DFT results

Within r2SCAN meta-GGA, ordered CaMg₁.₅Zn₀.₅ (No. 194) is found to have a CIE 1976 lightness of 90, an a* coordinate in CIELAB color space of 0.00, a color parameter b* of 3 and a CIELAB chroma of 3.
Sr₂MgAl₂ (No. 71) was studied in r2SCAN meta-GGA, where its CIE 1976 lightness equals 82, its a* coordinate in CIELAB color space equals 0.00, its color parameter b* equals 7 and its CIELAB chroma equals 7.
Within r2SCAN meta-GGA, Ca2Co2RhIr2B4 (Fmmm) is found to have a CIE 1976 lightness of 75, an a* coordinate in CIELAB color space of 2, a color parameter b* of 3 and a CIELAB chroma of 3.
Ta₄Cr₃Fe (No. 47) was studied in r2SCAN meta-GGA, where its CIE 1976 lightness equals 79, its a* coordinate in CIELAB color space equals -1, its color parameter b* equals -1 and its CIELAB chroma equals 2.